tetragonal GeO<sub>2</sub>, substitutional molybdenum on the germanium site, charge +1, spin 1/2, about D2h symmetry, nucleus: O with 3 Ge at 1.85 to 1.92 Å, 4.5 Å from the atom with the most spin, mean of 4 alike
functional: PBEsol on HSE06 geometries
isotropic hyperfine parameter a for ¹⁷O: -1.35 MHz
uniaxial hyperfine constant b of the oxygen-17 nucleus (A∥ = a + 2b): -0.51 MHz
e²qQ/h for ¹⁷O: 7.69 MHz
N↑ − N↓ in the atom's Voronoi cell: 0.003 electrons

monoclinic HfO2 in P21/c, Hg on Hf's site, charge -1, spin 1/2, about C1 symmetry, nucleus: O with 3 Hf at 2.05 to 2.14 Å, 2.67 Å from the atom with the most spin
functional: HSE
isotropic hyperfine parameter a for ¹⁷O: -4.07 MHz
uniaxial hyperfine constant b of the oxygen-17 nucleus (A∥ = a + 2b): -4.76 MHz
e²qQ/h for ¹⁷O: -0.59 MHz
quadrupole asymmetry parameter: 0.89
N↑ − N↓ in the atom's Voronoi cell: 0.027 electrons
net s-electron spin within the atom's projector augmented-wave sphere: 0.001 electrons

beta-Ga<sub>2</sub>O<sub>3</sub>, substitutional carbon on the oxygen site adjacent to substitutional iron on the gallium site, charge +1, spin 2, on the Ga site with 6 O at a mean 2.00 Å and the O site with 3 Ga at a mean 1.87 Å, about Cs symmetry, nucleus: O with 3 Ga at 1.83 to 2.08 Å and 1 Fe at 2.10 Å, 2.1 Å from the atom with the most spin, mean of 2 alike
functional: r2SCAN on HSE06 geometries
remark: may be spin-contaminated; in a test radical the isotropic part was over 25% off the all-electron value
isotropic hyperfine parameter a for ¹⁷O: -11.1 MHz
uniaxial hyperfine constant b of the oxygen-17 nucleus (A∥ = a + 2b): -2.35 MHz

bixbyite Y<sub>2</sub>O<sub>3</sub>, substitutional germanium on the yttrium site adjacent to an oxygen interstitial, charge 0, spin 1/2, on the Y site with 6 O at a mean 2.28 Å, about C1 symmetry, nucleus: O with 4 Y at 2.23 to 2.42 Å and 1 O at 2.53 Å, 2.53 Å from the atom with the most spin
functional: PBEsol on HSE06 geometries
remark: this charge is never the stable one
isotropic hyperfine parameter a for ¹⁷O: -14.4 MHz
uniaxial hyperfine constant b of the oxygen-17 nucleus (A∥ = a + 2b): -13.0 MHz
e²qQ/h for ¹⁷O: -0.92 MHz
N↑ − N↓ in the atom's Voronoi cell: 0.081 electrons

hafnon (HfSiO<sub>4</sub>), substitutional manganese on the hafnium site, charge +1, spin 2, about Cs symmetry, nucleus: O with 1 Si at 1.57 Å and 1 Hf at 2.07 Å, 2.74 Å from the atom with the most spin
functional: r2SCAN on HSE06 geometries
remark: the ground state is unsure; in a test radical the isotropic part was over 25% off the all-electron value
isotropic hyperfine parameter a for ¹⁷O: -7.67 MHz
uniaxial hyperfine constant b of the oxygen-17 nucleus (A∥ = a + 2b): -6.77 MHz

rutile TiO<sub>2</sub> in P4<sub>2</sub>/mnm, substitutional iridium on the titanium site, charge +2, spin 3/2, about D2h symmetry, nucleus: O with 1 Ir at 1.90 Å and 2 Ti at 2.06 Å, 1.9 Å from the atom with the most spin, mean of 4 alike
functional: HSE
isotropic hyperfine parameter a for ¹⁷O: -6.90 MHz
uniaxial hyperfine constant b of the oxygen-17 nucleus (A∥ = a + 2b): 7.63 MHz
e²qQ/h for ¹⁷O: -3.92 MHz
quadrupole asymmetry parameter: 0.50
N↑ − N↓ in the atom's Voronoi cell: 0.260 electrons
net s-electron spin within the atom's projector augmented-wave sphere: 0.004 electrons

HfZrO<sub>4</sub> (hafnium zirconium oxide) in Pc, substitutional zinc on the hafnium site, polar orthorhombic phase, Hf and Zr in alternate (001) planes, charge -1, spin 1/2, about C1 symmetry, nucleus: O with 2 Zr at 2.05 to 2.14 Å and 1 Hf at 2.15 Å, 2.77 Å from the atom with the most spin
functional: r2SCAN on HSE06 geometries
remark: this charge is never the stable one; in a test radical the isotropic part was over 25% off the all-electron value
isotropic hyperfine parameter a for ¹⁷O: -6.46 MHz
uniaxial hyperfine constant b of the oxygen-17 nucleus (A∥ = a + 2b): -4.99 MHz

alpha-Al2O3 in R-3c, N on O's site next to interstitial Cu, charge +1, spin 1/2, about C1 symmetry, nucleus: O with 4 Al at 1.89 to 2.12 Å and 1 Cu at 2.04 Å, 2.04 Å from the atom with the most spin
functional: PBEsol on HSE06 geometries
isotropic hyperfine parameter a for ¹⁷O: -13.7 MHz
uniaxial hyperfine constant b of the oxygen-17 nucleus (A∥ = a + 2b): -7.87 MHz
e²qQ/h for ¹⁷O: 2.04 MHz
N↑ − N↓ in the atom's Voronoi cell: 0.042 electrons

alpha-quartz SiO2 in P3221, Hf on Si's site next to Sn on Si's site, charge -1, spin 1/2, about C1 symmetry, nucleus: O with 1 Si at 1.59 Å and 1 Sn at 1.99 Å, 1.99 Å from the atom with the most spin
functional: HSE
remark: a lower, rearranged state exists
isotropic hyperfine parameter a for ¹⁷O: -50.3 MHz
uniaxial hyperfine constant b of the oxygen-17 nucleus (A∥ = a + 2b): -9.56 MHz
e²qQ/h for ¹⁷O: -4.17 MHz
quadrupole asymmetry parameter: 0.70
N↑ − N↓ in the atom's Voronoi cell: 0.060 electrons
net s-electron spin within the atom's projector augmented-wave sphere: 0.006 electrons

bixbyite In<sub>2</sub>O<sub>3</sub>, substitutional cadmium on the indium site, charge +1, spin 1, on the In site with 6 O at a mean 2.19 Å, about C2 symmetry, nucleus: O with 1 Cd at 2.15 Å and 3 In at 2.18 to 2.21 Å, 2.84 Å from the atom with the most spin, mean of 2 alike
functional: HSE
remark: a lower, rearranged state exists
isotropic hyperfine parameter a for ¹⁷O: -6.76 MHz
uniaxial hyperfine constant b of the oxygen-17 nucleus (A∥ = a + 2b): -8.68 MHz
e²qQ/h for ¹⁷O: -2.24 MHz
quadrupole asymmetry parameter: 0.51
N↑ − N↓ in the atom's Voronoi cell: 0.103 electrons
net s-electron spin within the atom's projector augmented-wave sphere: 0.003 electrons

rock salt MgO, substitutional zirconium on the magnesium site, charge 0, spin 1, about D4h symmetry, nucleus: O with 6 Mg at 2.10 to 2.11 Å, 3.64 Å from the atom with the most spin, mean of 8 alike
functional: PBEsol on HSE06 geometries
remark: a mean over unlike nuclei or directions
isotropic hyperfine parameter a for ¹⁷O: -4.29 MHz
uniaxial hyperfine constant b of the oxygen-17 nucleus (A∥ = a + 2b): -0.22 MHz
e²qQ/h for ¹⁷O: 0.07 MHz
N↑ − N↓ in the atom's Voronoi cell: 0.004 electrons

wurtzite ZnO, substitutional copper on the zinc site adjacent to substitutional gallium on the zinc site, charge +1, spin 1/2, about C1 symmetry, nucleus: O with 4 Zn at 1.97 to 1.98 Å, 4.97 Å from the atom with the most spin
functional: DD-PBE0 on HSE06 geometries
isotropic hyperfine parameter a for ¹⁷O: -1.33 MHz
uniaxial hyperfine constant b of the oxygen-17 nucleus (A∥ = a + 2b): -0.61 MHz
e²qQ/h for ¹⁷O: -0.45 MHz
N↑ − N↓ in the atom's Voronoi cell: 0.003 electrons

monoclinic ZrO2 in P21/c, Ag on Zr's site, charge +2, spin 1/2, about C1 symmetry, nucleus: O with 1 Ag at 2.06 Å and 3 Zr at 2.19 to 2.38 Å, 2.72 Å from the atom with the most spin
functional: DD-PBE0 on HSE06 geometries
remark: a lower, rearranged state exists
isotropic hyperfine parameter a for ¹⁷O: -4.82 MHz
uniaxial hyperfine constant b of the oxygen-17 nucleus (A∥ = a + 2b): -5.34 MHz
e²qQ/h for ¹⁷O: -7.88 MHz
N↑ − N↓ in the atom's Voronoi cell: 0.034 electrons

zircon (ZrSiO<sub>4</sub>), substitutional lanthanum on the zirconium site, charge 0, spin 1/2, about C1 symmetry, nucleus: O with 1 Si at 1.65 Å and 1 Zr at 2.11 Å, with the most spin
functional: PBEsol on HSE06 geometries
remark: the defect's images may have set the spin's place
isotropic hyperfine parameter a for ¹⁷O: -31.5 MHz
uniaxial hyperfine constant b of the oxygen-17 nucleus (A∥ = a + 2b): -66.8 MHz
e²qQ/h for ¹⁷O: -6.08 MHz
N↑ − N↓ in the atom's Voronoi cell: 0.421 electrons